Ta2NiS5 in Cmcm, sheet, 2 layers by PBE+D3(BJ) → work function φ 5.5 eV